1. aqueous cleavage of the Si-H bond of Si(OH)-H on an edge of a ten-atom cage cut from silicon and capped with H, as on a (100) face (a cluster model of silicon) by F⁻ with NH4⁺, 1 M pre-complexed etchant, +3 explicit H2O, associative route: ωB97M-V/SMD//B3LYP-D4 (remark: this method missed its lab check) electronic energy change on forming the reactant complex from the isolated reactants -46.9 kJ mol⁻¹, electronic energy of the intermediate (IM, adduct) relative to the separated-reactant asymptote -37.8 kJ mol⁻¹, ΔEel(TS2, Si–H cleavage + H transfer) vs. separated reactants 23.4 kJ mol⁻¹, electronic energy change from the isolated reactants to the product complex -91.6 kJ mol⁻¹
2. OH⁻-mediated scission of the Si–O bond of the SiGe cluster model SiH(GeH₃)₂-OH in water, 3 added explicit waters, c(etchant) = 1 mol/L, along the associative path: ωB97M-V/SMD//B3LYP-D4 (remark: this method missed its lab check) electronic energy change on forming the reactant complex from the isolated reactants -77.9 kJ mol⁻¹, TS1 electronic energy relative to the free reactants (Si-O bond forms) -38.0 kJ mol⁻¹, electronic energy of the intermediate (IM, adduct) relative to the separated-reactant asymptote -69.0 kJ mol⁻¹, ΔE(TS2, Si–O cleavage + H transfer) vs. separated reactants -35.1 kJ mol⁻¹, electronic energy change from the isolated reactants to the product complex -77.9 kJ mol⁻¹
3. reaction of the F⁻ anion with the silicon nitride model compound Si(OH)₃-NHSi(NH₂)₃ to break the Si–N bond under aqueous conditions, 3 added explicit waters, c(etchant) = 1 mol/L, along the associative path: ωB97M-V/SMD//B3LYP-D4 (remark: this method missed its lab check) electronic energy change on forming the reactant complex from the isolated reactants -60.6 kJ mol⁻¹, TS1 electronic energy relative to the free reactants (Si-F bond forms) -44.0 kJ mol⁻¹, Eel(INT1, adduct) − Eel(separated reactants) -54.3 kJ mol⁻¹, electronic energy of the transition state involving 2 hydrogen transfers (TS2) referenced to the infinitely separated reactants 8.1 kJ mol⁻¹, INT2 (adduct) electronic energy relative to infinitely separated reactants -29.0 kJ mol⁻¹, relative electronic energy of TS3 (Si-N scission, separated reactants set to zero) -27.7 kJ mol⁻¹
4. the aqueous cleavage of the Sn-N bond of SnF3-NHSn(OH)3 (a cluster model of the oxidised surface of a nitride of Sn) by HF2⁻, 3 further explicit waters, etchant at 1 mol/L, a path on which the metal first binds the new group: ωB97M-V/SMD//B3LYP-D4 (remark: this method missed its lab check; includes the metal's uptake of water; the metal may hold too few waters; forms with a further bridge, which can be much lower, were left out) electronic energy change on forming the reactant complex from the isolated reactants -249.2 kJ mol⁻¹, TS1 electronic energy relative to infinitely separated reactants (Sn-F bond forming, H transferring) -215.5 kJ mol⁻¹, electronic energy of the first intermediate (bond intact, new non-water ligand on the metal) relative to the separated reactants -300.9 kJ mol⁻¹, electronic energy of the second transition state relative to the separated reactants (Sn-F forms, Sn-O breaks and H transfer) -245.6 kJ/mol, IM2 electronic energy vs. isolated reactants (non-water ligand added to metal, target bond unbroken) -328.3 kJ mol⁻¹, electronic energy of the third transition state relative to the separated reactants (Sn-O forms, Sn-N breaks and H transfer) -215.1 kJ/mol
5. H₃O⁺-mediated Si–N hydrolysis in the SiN_x cluster model SiF₃-NHSiH₃ in aqueous acid, no additional explicit waters, 1 M etchant, associative pathway: ωB97M-V/SMD//B3LYP-D4 (remark: this method missed its lab check; with so few waters the separated reactants lie too high, so the etchant seems too reactive) electronic energy change on forming the reactant complex from the isolated reactants -13.8 kJ mol⁻¹, TS1 electronic energy relative to the free reactants (Si-O bond forms) -13.4 kJ mol⁻¹, electronic energy of the intermediate (IM, adduct) relative to the separated-reactant asymptote -63.8 kJ mol⁻¹, ΔE(TS2, Si–N cleavage + H transfer) vs. separated reactants 39.3 kJ mol⁻¹, electronic energy change from the isolated reactants to the product complex -116.0 kJ mol⁻¹
6. Si-N bond-breaking reaction in wet etching of silicon nitride (modeled as a Si(NHSiH₃)₂(NH₂)-NH₂ cluster) by aqueous OH⁻ with N(CH₃)₄⁺, 1 M pre-complexed etchant, +3 explicit H2O, associative route: ωB97M-V/SMD//B3LYP-D4 (remark: this method missed its lab check) electronic energy change on forming the reactant complex from the isolated reactants -43.8 kJ mol⁻¹, TS1 electronic energy relative to the free reactants (Si-O bond forms) -19.0 kJ mol⁻¹, Eel(INT1, adduct) − Eel(separated reactants) -54.0 kJ mol⁻¹, ΔE_elec of the H-transfer transition state TS2 vs. separated reactants -42.1 kJ mol⁻¹, INT2 (adduct) electronic energy relative to infinitely separated reactants -75.0 kJ mol⁻¹, relative electronic energy of TS3 (Si-N scission, separated reactants set to zero) -61.6 kJ mol⁻¹
7. acidic hydrolysis of SiH₃-OH at the Si-O bond by H₃O⁺ in aqueous solution, 3 added explicit waters, c(etchant) = 1 mol/L, along the associative path: ωB97M-V/SMD//B3LYP-D4 (remark: this method missed its lab check; probably too high, as the hydronium must stay beside the bond) electronic energy change on forming the reactant complex from the isolated reactants -24.4 kJ mol⁻¹, TS1 electronic energy relative to infinitely separated reactants (Si-O bond forming, H transferring) 2.4 kJ mol⁻¹, electronic energy of the intermediate (IM, adduct) relative to the separated-reactant asymptote -11.6 kJ mol⁻¹, ΔE(TS2, Si–O cleavage + H transfer) vs. separated reactants -2.2 kJ mol⁻¹, electronic energy change from the isolated reactants to the product complex -24.8 kJ mol⁻¹
8. the aqueous cleavage of the Si-C bond of Si(OH)F2-CH2SiH3 (a cluster model of SiC or SiCO) by two HF, 3 further explicit waters, etchant at 1 mol/L, its parts already together, associative path: ωB97M-V/SMD//B3LYP-D4 (remark: this method missed its lab check) electronic energy change on forming the reactant complex from the isolated reactants -26.5 kJ mol⁻¹, electronic energy of TS1 (Si–F bond formation and 4 H transfers) relative to the separated reactants -7.1 kJ mol⁻¹, Eel(INT1, adduct) − Eel(separated reactants) -43.4 kJ mol⁻¹, ΔE(TS2) relative to separated reactants, Si-F bond formation with H transfer -17.5 kJ mol⁻¹, INT2 (adduct) electronic energy relative to infinitely separated reactants -46.9 kJ mol⁻¹, third-transition-state electronic energy relative to separated reactants, Si-C scission with 3 H transfers 70.6 kJ mol⁻¹
9. cleavage of the Hf–O bond by HCl in water for the Hf(OH)F₂-OHf(OH)₃ cluster model of HfO₂, 3 extra explicit H2O, [preassociated etchant] = 1 M, via initial coordination of the entering group to the metal: ωB97M-V/SMD//B3LYP-D4 (remark: this method missed its lab check; includes the metal's uptake of water; the metal may hold too few waters; forms with a further bridge, which can be much lower, were left out) electronic energy change on forming the reactant complex from the isolated reactants -201.0 kJ mol⁻¹, TS1 electronic energy relative to the free reactants (Hf-Cl bond forms) -178.9 kJ mol⁻¹, electronic energy of the intermediate (bond intact, new non-water ligand on the metal) relative to separated reactants -226.7 kJ mol⁻¹, electronic energy of TS2 (Hf-O bond cleavage) relative to the separated reactants -157.1 kJ mol⁻¹, electronic energy change from the isolated reactants to the product complex -178.3 kJ mol⁻¹
10. Si-Si bond oxidation by H₂O₂ in water (silicon cluster model Si(SiH₃)(OH)₂-SiH₃), 1 M etchant, +6 explicit H2O, multi-step oxidation: ωB97M-V/SMD//B3LYP-D4 (remark: this method missed its lab check) electronic energy change on forming the reactant complex from the isolated reactants -48.8 kJ mol⁻¹, TS1 electronic energy relative to infinitely separated reactants (Si-O bond forming, H transferring) 12.0 kJ mol⁻¹, electronic energy of the intermediate (IM, adduct) relative to the separated-reactant asymptote 7.1 kJ mol⁻¹, Eel(TS2) − Eel(separated reactants) for Si-O bond formation, Si-Si and O-O bond cleavage and H transfer 30.1 kJ mol⁻¹, electronic energy change from the isolated reactants to the product complex -601.0 kJ mol⁻¹
11. the aqueous cleavage of the Si-N bond of Si(NH2)3-NH2 (a cluster model of silicon nitride) by acid hydrolysis with H3O⁺, 6 further explicit waters, etchant at 1 mol/L, associative path: ωB97M-V/SMD//B3LYP-D4 (remark: this method missed its lab check) electronic energy change on forming the reactant complex from the isolated reactants -88.2 kJ mol⁻¹, TS1 electronic energy relative to the free reactants (Si-O bond forms) -71.7 kJ mol⁻¹, Eel(INT1, adduct) − Eel(separated reactants) -104.5 kJ mol⁻¹, ΔE_elec of the H-transfer transition state TS2 vs. separated reactants -92.3 kJ mol⁻¹, INT2 (adduct) electronic energy relative to infinitely separated reactants -93.7 kJ mol⁻¹, electronic energy of TS3 (2 H transfers) relative to the separated reactants -90.4 kJ mol⁻¹
12. cleavage of the Ga–O bond by H₃PO₄ in water for the GaCl₂(H₂O)-OGa(OH)₂(H₂O) cluster model of Ga₂O₃, with 3 extra explicit water molecules and 1 M etchant, route where the new group first attaches to the metal: ωB97M-V/SMD//B3LYP-D4 (remark: this method missed its lab check; includes the metal's uptake of water; the metal may hold too few waters; forms with a further bridge, which can be much lower, were left out) electronic energy change on forming the reactant complex from the isolated reactants -107.8 kJ mol⁻¹, TS1 electronic energy relative to the free reactants (Ga-O bond forms) -92.9 kJ mol⁻¹, electronic energy of TS2 (Ga-O bond cleavage) relative to the separated reactants -74.0 kJ mol⁻¹, electronic energy change from the isolated reactants to the product complex -114.4 kJ mol⁻¹
13. cleavage of the In–O bond of the indium silicate cluster model In(OH)₂(H₂O)-OSi(OH)₃ by HF₂⁻ in water, with 3 extra explicit water molecules and 1 M etchant, route where the new group first attaches to the metal: ωB97M-V/SMD//B3LYP-D4 (remark: this method missed its lab check; includes the metal's uptake of water; the metal may hold too few waters; forms with a further bridge, which can be much lower, were left out) electronic energy change on forming the reactant complex from the isolated reactants -142.5 kJ mol⁻¹, TS1 electronic energy relative to the free reactants (In-F bond forms) -119.4 kJ mol⁻¹, electronic energy of the first intermediate (bond intact, new non-water ligand on the metal) relative to the separated reactants -149.3 kJ mol⁻¹, electronic energy of TS2 (In–F bond formation) relative to separated reactants -125.3 kJ mol⁻¹, IM2 electronic energy vs. isolated reactants (non-water ligand added to metal, target bond unbroken) -156.2 kJ mol⁻¹, electronic energy of TS3 (2 H transfers) relative to the separated reactants -110.6 kJ mol⁻¹
14. the aqueous cleavage of the Si-C bond of SiH-CH2 at a corner of the cage Si4(CH2)6, whose other corners bear H (a cluster model of SiC) by OH⁻, 3 further explicit waters, etchant at 1 mol/L, direct path with no adduct: ωB97M-V/SMD//B3LYP-D4 (remark: this method missed its lab check) electronic energy change on forming the reactant complex from the isolated reactants -23.8 kJ mol⁻¹, ΔE_elec(TS1), Si–O forms and Si–C breaks, referenced to separated reactants 79.3 kJ mol⁻¹, electronic energy of the reaction intermediate (bond broken, new group bound to the centre) relative to the isolated reactants 61.1 kJ mol⁻¹, ΔE_elec of the H-transfer transition state TS2 vs. separated reactants 65.3 kJ mol⁻¹, electronic energy change from the isolated reactants to the product complex -119.3 kJ mol⁻¹
15. silicon nitride wet-etch step in which aqueous HF with H₃PO₄ breaks the Si-N bond of the model cluster Si(OH)₃-NHSi(OH)₃, 1 M pre-complexed etchant, +3 explicit H2O, associative route: ωB97M-V/SMD//B3LYP-D4 (remark: this method missed its lab check) electronic energy change on forming the reactant complex from the isolated reactants -56.7 kJ mol⁻¹, electronic energy of TS1 (Si–F bond formation and 2 H transfers) relative to the separated reactants -49.9 kJ mol⁻¹, electronic energy of the intermediate (IM, adduct) relative to the separated-reactant asymptote -91.1 kJ mol⁻¹, electronic energy of TS2 (Si-N bond cleavage) relative to the separated reactants -90.3 kJ mol⁻¹, electronic energy change from the isolated reactants to the product complex -148.4 kJ mol⁻¹
16. wet-etch step in which aqueous F⁻ breaks the Ge-Si bond of the SiGe cluster model Ge(SiH₃)(OH)F-SiH₃, 3 added explicit waters, c(etchant) = 1 mol/L, along the associative path: ωB97M-V/SMD//B3LYP-D4 (remark: this method missed its lab check) electronic energy change on forming the reactant complex from the isolated reactants -45.4 kJ mol⁻¹, Eel(INT1, adduct) − Eel(separated reactants) -63.6 kJ mol⁻¹, electronic energy of the second transition state relative to the separated reactants (Ge-O forms and Ge-Si breaks) 64.0 kJ/mol, relative electronic energy of the second intermediate (bond cleaved, new group at the center, separated reactants set to zero) 58.8 kJ mol⁻¹, electronic energy of the third transition state (hydrogen transfer) with respect to the separated reactants 66.5 kJ mol⁻¹, electronic energy change from the isolated reactants to the product complex -91.8 kJ mol⁻¹